Simulation summary

glassy Ga2O3, O atom (neighbours Ga at 1.81 Å (which has 4 O), Ga at 1.96 Å (5 O), Ga at 2.01 Å (4 O); 2.83 Å from the defect) at an O vacancy holding two H (charge +1; as one H on metal and a hydroxyl; the missing O was bonded to 3 Ga; nearest metals Ga at 1.9 Å, Ga at 1.9 Å, Ga at 2.5 Å, Ga at 3.3 Å and Ga at 3.5 Å)
functional: HSE06 on r2SCAN geometries
remark: not checked against measurements; a learned potential made the glass; this form is never the stable one in HSE06
Fermi contact coupling A_iso of ¹⁷O: -102 MHz
¹⁷O HFC tensor principal value of least magnitude: -88.0 MHz
oxygen-17 principal hyperfine parameter A of intermediate magnitude: -88.0 MHz
largest-magnitude ¹⁷O A-tensor principal component: -131 MHz